First-principles data

Within r²SCAN+rVV10, a free-standing (0001) film of 6 cation layers cut from wurtzite (P63mc) AlN (2×2 cell, with 1 × (OH⁻ added on the positive face and H⁺ added on the negative face) per 33 Å² cell) (remark: not checked against measurements; it may have no barrier to the lower form; only metastable) is found to have a polar displacement at the film centre normalised to bulk, projected on the bulk polarisation direction of 59 %, a magnitude of the in-plane cation–anion polar displacement at the film center of 0.001 Å and a cation off-centering with respect to the anion sublattice in the middle of the film, toward the positive face of 0.347 Å.
Within r²SCAN, an In atom (bonded to 6 O; 3.37 Å from the defect) at an O vacancy (charge +2; the missing O was bonded to 3 In; nearest metals In at 2.0 Å, In at 2.1 Å, In at 2.2 Å, In at 3.4 Å and In at 3.6 Å) in a-In$_2$O$_3$ (remark: such values missed their lab check, which had only other elements; a learned potential made the glass) is found to have a ¹¹⁵In quadrupolar coupling constant C_Q of -233 MHz and an asymmetry parameter η of the electric field gradient tensor of 0.87.
Within HSE06-D3(BJ)//r²SCAN+rVV10 with a CCSD(T) cluster correction, the etch step (*Ge)3GeH + MeOH(g) → (*Ge)3Ge(OCH3) + H2(g) (MeOH replacing H) on Ge(111) with a monolayer of H (one on each outermost Ge atom) (computational cell spanning 1.25 nm² in the surface plane) (remark: not checked against measurements) is found to have a ΔE$_{ads}$ prior to reaction (< 0 when bound) of -0.19 eV, a relative energy of the separated products (separated reactants = 0) of -0.10 eV, a reaction energy from separated reactants to adsorbed products of -0.17 eV and an E$_{des}$ of the gaseous product of 0.07 eV.
One triplet O2 molecule in Na$_2$Si$_2$O$_5$ (amorphous) (static structure, most stable location in one simulation box, center-to-nearest-atom distance in undisturbed glass: 2.37 Å, shortest contact: O···Na 2.58 Å) was studied in r²SCAN+rVV10 (remark: a learned potential made the glass; bonds of the glass change; the search can miss sites where the gas takes an electron or reacts), where its guest harm. vib. freq. (highest, glass fixed) equals 1590 1/cm, its 2nd highest harmonic frequency of the guest (host atoms fixed) equals 160 1/cm, its 3rd largest harmonic wavenumber of the guest species with the host immobilized equals 150 1/cm, its guest harm. vib. freq. (4th highest, glass fixed) equals 100 1/cm, its guest harm. vib. freq. (5th highest, glass fixed) equals 90 1/cm and its guest harm. vib. freq. (6th highest, glass fixed) equals 50 1/cm.
Substitutional Be on the In site (Be$_\text{In}$) in In$_3$AlAs$_4$ (space group P$\bar{4}$3m, #215) (ordered alloy, elemental reference states for all atomic chemical potentials) was studied in rev-vdW-DF2 with HSE06 band edges (remark: not checked against measurements), where its formation energy (E$_F$ = E$_g$/2) equals 0.21 eV and its favored charge state for the Fermi level at the gap center equals -1 e.
Within transition-state theory with Eckart tunneling on r²SCAN-D4//ωB97X-D3(BJ), the gas-phase protolysis HfCl4 + CH3SH → Hf(CH3S)Cl3 + HCl (remark: the same calculation in ωB97M-V missed its lab check on rates) is found to have a log10 rate constant (cm3 molecule-1 s-1, 100 °C, high-P limit) of -20.7, a log10 rate constant (cm3 molecule-1 s-1, 200 °C, high-P limit) of -19.3, a log10 rate constant (cm3 molecule-1 s-1, 300 °C, high-P limit) of -18.3 and a log10 rate constant (cm3 molecule-1 s-1, 400 °C, high-P limit) of -17.6.
Within GGA-PBEsol, orthorhombic Pca2₁ Hf$_{0.5}$Zr$_{0.5}$O$_2$ (coherent with the (101) plane of the polar phase at -3% biaxial strain, in its own most stable orientation, one SQS supercell (Hf$_{16}$Zr$_{16}$O$_{64}$)) (remark: not checked against measurements) is found to have a pseudocubic short-axis length of 4.883 Å, an intermediate pseudocubic lattice parameter of 5.048 Å and a longest pseudocubic axis of 5.244 Å.
Within r²SCAN, a Zn atom (bonded to 4 O; 3.43 Å from the defect) at an O vacancy holding one H (charge +1; as H on metal; the missing O was bonded to 1 Ga and 3 Zn; nearest metals Zn at 1.7 Å, Zn at 2.1 Å, Zn at 2.2 Å, Ga at 3.0 Å and Zn at 3.4 Å) in amorphous Ga-Zn oxide (Ga:Zn = 1:5) (remark: not checked against measurements; a learned potential made the glass; without the cell's charged background, about 0.2 eV higher per unit of positive charge; with the core hole its sign may differ) is found to have a Zn 1s XPS binding energy shift (initial-state approximation) referenced to the mean of all Zn sites in the defect-free film of 0.14 eV and an initial-state Zn 1s core-level binding energy shift relative to the same atom in the defect-free structure of -0.13 eV.
A Si dangling bond (backed by two Si and one Ge, a centre of the Pb family) with added S near the interface of SiO$_2$ on Si$_{0.75}$Ge$_{0.25}$(001) with the in-plane lattice parameter of the Si$_{0.75}$Ge$_{0.25}$ fixed to that of Si (0.9 Å deep in Si$_{0.75}$Ge$_{0.25}$, measured from interface 1) was studied in HISS (remark: one site in one model; shallow levels aren't counted; a lower structure may be missing; the passivant also bonds to other atoms; the defect moves or rebonds away from this site), where its thermodynamically stable charge state for E$_F$ at the Si$_{0.75}$Ge$_{0.25}$ valence band maximum equals 1 e and its q (E$_F$ at Si$_{0.75}$Ge$_{0.25}$ CBM) equals -1 e.
Within r²SCAN, the interfacial fluorine interstitial in coincidence-matched C54-TiSi$_2$(001)/TiN(111) with the TiN slab terminated by N (1 solute atom/1.38 nm², supercell matching 7:19 surface cells, rotation θ = 4.2°, ε(TiN) = -3.1%, -3.6%, with a < b < c) (remark: not checked against measurements; an idealized interface, with no sites tried inside the TiN) is found to have a minimum segregation energy over all sites, referenced to an interstitial site in bulk TiSi$_2$ (negative = attractive) of -2.79 eV.
Ge,Ce-codoped polar orthorhombic ZrO$_2$ (Pca2₁) with 3.12% Ge and 3.12% Ce on the cation sites (fully relaxed, one Zr$_{30}$GeCeO$_{64}$ SQS, uniform shift-across (SA) switching path through Pbcm, O passing through the cation planes) was studied in r²SCAN+rVV10, where its transition-state cell volume normalised by the number of cation sites equals 33.10 Å^3 and its calculated bandgap (at the transition state) equals 2.4 eV.
Within r²SCAN, a Zn atom (bonded to 4 O; 2.66 Å from the defect) at an O vacancy (charge +2; the missing O was bonded to 1 In, 1 Ga and 1 Zn; nearest metals Zn at 2.7 Å, Zn at 2.7 Å, Ga at 2.8 Å, In at 3.1 Å and Ga at 3.6 Å) in amorphous In-Ga-Zn-O (In:Ga:Zn = 2:1:2) (remark: such values missed their lab check; a learned potential made the glass; includes a lasting rearrangement of the glass) is found to have a ⁶⁷Zn quadrupole coupling constant (C_Q) of 46.9 MHz and an asymmetry parameter η of the electric field gradient tensor of 0.37.
the reaction PtF6* → PtF5* + F* on Si-terminated PtSi(011) (axes b < a < c) precovered with 3.8 CH3 per nm² (1.58 nm² of surface per periodic cell) was studied in harmonic transition-state theory on r²SCAN+rVV10//rev-vdW-DF2 (remark: the same calculation in rev-vdW-DF2 missed its lab check on clean surfaces' barriers; an adsorbed state may be short-lived; it may split as it lands; no saddle, as the path falls straight to the products; may be too fast, as any rise to the separated fragments isn't counted; further bonds break past the saddle), where its log10 of the rate constant of the forward reaction in s⁻¹ at 200 °C equals 13.0, its log10 of the rate constant of the forward reaction in s⁻¹ at 300 °C equals 13.1 and its log10 of the rate constant of the forward reaction in s⁻¹ at 400 °C equals 13.1.
Within BEEF-vdW on rev-vdW-DF2 geometries, an ordered monolayer of the thiol C4H10S (R-SH → RS* + H*, R = butyl, H* on a surface anion) on clean rutile GeO$_2$(110) (3-molecule cell, 4.2 molecules/nm²) (remark: not checked against measurements; sensitive to the slab's thickness; not every molecule is bonded to the surface; protons moved, so the layer isn't quite the equation's product) is found to have a reaction energy per molecule relative to the uncoated surface and gas-phase molecules (negative = favorable) of -1.08 eV.
Within r²SCAN, substitutional Li on the C site (Li$_\text{C}$) in 4H-silicon carbide (4H phase, k site of the C sublattice, net charge +1, off-center relaxation of Li to a vacancy–interstitial-type geometry) is found to have a Li···Si contact distance for the 3rd to 4th closest of the Si atoms adjacent to Li or to its site before relaxation of 2.31 Å, a radial force constant for the 3rd to 4th shortest Li–Si contacts (counting Si atoms neighbouring Li or its unrelaxed site) of 4.1 eV/Å², a 5th shortest Li···Si contact distance among Si atoms adjacent to Li or to its initial position of 2.34 Å, a longitudinal spring constant between lithium and its 5th nearest silicon atom among the neighbors of its relaxed and initial positions of 3.6 eV/Å², a 6th shortest Li···Si contact distance among Si atoms adjacent to Li or to its initial position of 2.36 Å and a longitudinal spring constant between lithium and its 6th nearest silicon atom among the neighbors of its relaxed and initial positions of 3.9 eV/Å².
The reaction O-H* + O-ZnCl* → (O)2Zn* + HCl (later ligand exchange; following O-H* + ZnCl2 → O-ZnCl* + HCl; the grafted Zn is bonded to one O and one OH of the surface) on a-SiO$_2$ surface, OH coverage 4.1 nm⁻² (cell cross-section 1.45 nm² parallel to the surface) was studied in transition-state theory on rev-vdW-DF2//r²SCAN+rVV10 (remark: r2SCAN+rVV10 missed its lab check on barriers; a lower path may exist; may be largely strain; one patch of a glass that a learned potential made; the products lie above the transition state; the saddle may be that of another motion), where its log10 of the rate constant in s⁻¹ at 100 °C equals -6.5, its log10 of the rate constant in s⁻¹ at 200 °C equals -2.3, its log10 of the rate constant in s⁻¹ at 300 °C equals 0.5 and its log10 of the rate constant in s⁻¹ at 400 °C equals 2.4.
Within r²SCAN+rVV10+SOC, Cl on N's site beside a vacancy of N in free-standing monolayer h-BN (remark: the conduction band edge is a weakly bound state; such values missed their lab check) is found to have an E$_{CBM}$ - E(2+/+) of 7.04 eV, an E$_{CBM}$ - E(+/0) of 4.41 eV and an E$_{CBM}$ - E(0/−) of 2.04 eV.
Within rev-vdW-DF2, CH2CHCH adsorbed on Ir(100) is found to have a Bader charge on the adsorbate (net) of -0.28 e, a work function change upon adsorption at one adsorbate per 1.19 nm² of -0.66 eV and a wavenumber of the stiffest harmonic adsorbate mode of 3037 1/cm.
Within rev-vdW-DF2, RuH(PF$_3$)$_2$ adsorbed on Ru/Si-terminated CsCl-type RuSi(110) precovered with 12.3 Si per nm² (0.97 nm² of surface per periodic cell) (remark: the surface itself rearranges) is found to have a Bader charge on the adsorbate (net) of -0.66 e, a work function change upon adsorption, ΔΦ of 0.30 eV and a wavenumber of the stiffest harmonic adsorbate mode of 1695 1/cm.
the SiH$_2$(OH)-H + HO$_2$⁻ reaction (Si–H oxidation in water) (with 3 extra water molecules treated explicitly, 1 mol L⁻¹ etchant, oxidation via a multistep mechanism) was studied in LC-ωPBE-D3(BJ)/SMD//B3LYP-D4 (remark: this method missed its lab check), where its free energy of the pre-reaction complex with respect to the isolated reactants at 25 °C equals -6.2 kJ mol⁻¹, its Gibbs free energy of the first transition state (Si-O bond formation) relative to the separated reactants at 25 °C equals 24.6 kJ mol⁻¹, its ΔG(INT) vs. separated reactants (adduct, 25 °C) equals -4.1 kJ mol⁻¹, its relative Gibbs energy of TS2 at 25 °C (forming H-O, breaking Si-H and O-O, transferring H, separated reactants = 0) equals 76.6 kJ mol⁻¹ and its relative Gibbs energy of the post-reaction complex (25 °C, separated reactants as zero) equals -443.0 kJ mol⁻¹.
Within GGA-PBEsol, the solute element Au at the (110)-oriented free surface of molybdenum (space group Im$\bar{3}$m, #229) (substitutional Au on a mid-terrace top-layer Mo site of unreconstructed vicinal (5 4 $\bar{1}$), 11.5 Å wide terraces, one Au every 8.1 Å along the [1$\bar{1}$1] step direction) (remark: converged only to about 0.04 eV) is found to have a ΔΦ relative to the clean surface of 0.03 eV.
Within HSE, the Si–C complex (Si$_\text{N}$–C$_\text{N}$) in β-silicon nitride (charge -1, spin 1/2, on the N site with 3 Si at a mean 1.73 Å and the N site with 3 Si at a mean 1.73 Å, about C1 symmetry, nucleus: Si with 3 N at 1.74 to 1.79 Å and 1 C at 1.86 Å, 2.79 Å from the atom with the most spin) (remark: this charge is never the stable one; the isotropic part lacks core polarization) is found to have a ²⁹Si A-tensor principal component of least magnitude of -8.21 MHz, a ²⁹Si A-tensor principal component of second-largest magnitude of -8.53 MHz and a silicon-29 hyperfine interaction along the principal axis of strongest coupling of -22.6 MHz.
Within HSE06 ΔSCF on r²SCAN geometries, Mg on Sc's site next to interstitial H in cubic Sc2O3 (space group Ia-3) (charge 0, on the Sc site with 6 O at 2.08 to 2.16 Å, atom: O with 3 Sc at 2.05 to 2.13 Å and 1 Mg at 2.09 Å, 2.1 Å from the defect) (remark: such values missed their lab check) is found to have a ΔBE(O 1s) vs. defect-free bulk of -0.30 eV.
Within ωB97M-V/SMD//B3LYP-D4, the cleavage of the Si–C bond in SiF$_3$-CH$_2$SiH$_3$ (model cluster for SiC or SiCO) by aqueous NH$_2$O⁻ (extra explicit waters: 3, etchant: 1 M, mechanism: associative) (remark: this method missed its lab check) is found to have a gas-phase electronic energy component of the Gibbs free energy of activation at 25 °C of 179.3 kJ mol⁻¹, a solvation part of ΔG$_{act}$ (continuum model, T = 25 °C) of -57.6 kJ mol⁻¹, a zero-point energy contribution to the Gibbs free energy of activation at 25 °C of -4.9 kJ mol⁻¹, a thermal enthalpy part of the Gibbs energy barrier at 25 °C of -5.5 kJ mol⁻¹ and a ΔG‡ − ΔH‡ at 25 °C (entropic term, −TΔS‡) of 16.3 kJ mol⁻¹.
Within HISS, oxygen vacancy near the Si$_2$N$_2$O/Si(001) interface (depth 2.7 Å in a-Si$_2$N$_2$O from interface 1, site with 2 Si bonds, Fermi level at the Si valence-band maximum, referenced to O$_2$ molecules) (remark: one site in one model; the defect moves or rebonds away from this site; not checked against measurements) is found to have a ΔE$_f$, charge state 0 of 4.93 eV.
The recoil ejection of GaCl from the surface of bare amorphous InGaZnO$_4$ plus 6.0 HCl/nm² (kick along the outward normal to the group GaCl as a whole with ligands that it shared with its neighbours, which has 4 Ga-O and 1 Cl-Zn bonds to the surface and whose Ga lies 3.52 Å below the highest atom, 1.16 nm² cell at 0 K) was studied in r²SCAN molecular dynamics (remark: not checked against measurements; may be off, as the trajectory didn't conserve energy well; a learned potential made the glass), where its estimated residual outward kinetic energy of GaCl$_2$(OH) after escape, for a recoil energy of 14.28 eV equals 0.40 eV.
Substitutional Fe on the Mg site (Fe$_\text{Mg}$) in magnesia (charge +2, spin 2, about D4h symmetry, nucleus: Mg with 6 O at 2.05 to 2.16 Å, 3.01 Å from the atom with the most spin, mean of 8 alike) was studied in PBEsol on HSE06 geometries (remark: the isotropic part lacks core polarization), where its ²⁵Mg isotropic hyperfine coupling constant equals -0.24 MHz and its b(²⁵Mg) = (A∥ − a)/2 equals -0.18 MHz.
The reaction Al-O + HCl → Al-Cl + H-O of one molecule with one Al-O bond in amorphous HfAl2O5 (at one 1.68 Å bond picked as typical, with the attacked Al bonded to 4 O, and the leaving O to 2 Al at an angle of 139° to the bond, in the product) was studied in r²SCAN+rVV10 (remark: a learned potential made the glass; other bonds change too; the molecule falls apart with no barrier; the attacked bond doesn't fully break), where its leaving-group distance d(Al–O_lg) at the attacked Al equals 1.78 Å, its Al–Cl distance (attacked atom to the molecule's Cl) equals 2.45 Å, its separation of the migrating hydrogen from the molecule-derived chlorine equals 3.34 Å and its d(O_leaving–H_transferred) equals 1.01 Å.
Within PBE0-D3(BJ) on r²SCAN+rVV10 geometries, one Ar atom in WO$_3$ (amorphous) (remark: not checked against measurements; a learned potential made the glass; its cells are open ones, with large voids; in some cells one of the path's saddles is unconfirmed, so the barrier may be too low, or a lower path may be missing, or the top is approximate, as no saddle converged) is found to have a 3-cell median of the bottleneck energy on the easiest permeation path through the glass, relative to the permeant in vacuum of -0.09 eV.
Within LC-ωPBE-D3(BJ)/SMD//B3LYP-D4 with no outer waters, the reaction of [Sc(H$_2$PO$_4$)(H$_2$O)$_5$]²⁺ with H$_2$PO$_4$⁻ in water to give [Sc(H$_2$PO$_4$)$_2$(H$_2$O)$_4$]⁺ and H$_2$O (ligand, in any protonation state: phosphate) (remark: the same calculation in ωB97M-V/SMD missed its lab check; the method's mean absolute error on like measurements is 10.4 log units) is found to have a log10 of the complex formation constant at 25 °C of 10.4.
the dissociation of adsorbed Al(CH$_3$)$_2$Cl into adsorbed Al(CH$_3$)Cl and CH$_3$ on the Al/Ni-terminated NiAl(110) surface bearing 8.5 CO per nm² (0.94 nm² of surface per periodic cell) was studied in rev-vdW-DF2 (remark: the barrier may be too high, as the path starts above the reactants' lowest state), where its d(Al–C) at the transition state for the bond being cleaved equals 3.15 Å, its ν$_{imag}$ of the transition state (magnitude, slab frozen) equals 40 1/cm, its net charge on the adsorbate at the saddle point (Bader partitioning) equals 0.19 e and its ZPVE correction to the forward barrier height equals 0.01 eV.
The vacancy–Zr complex (V$_\text{O}$–Zr$_\text{Y}$) in cubic yttrium(III) oxide (space group Ia$\bar{3}$, #206) (charge -1, on the Y site with 6 O at 2.25 to 2.33 Å, atom: Zr with 5 O at 2.09 to 2.39 Å, part of the defect) was studied in r²SCAN ΔSCF (remark: such values missed their lab check, which had only other elements; the ground state's spin is unsure; less sure, as charge may have moved towards the hole), where its ΔE$_B$(Zr 3d) relative to Zr_Y (q = +1) equals -2.50 eV and its core-hole screening contribution to the Zr 3d binding-energy shift with respect to substitutional Zr_Y with charge +1 equals -0.98 eV.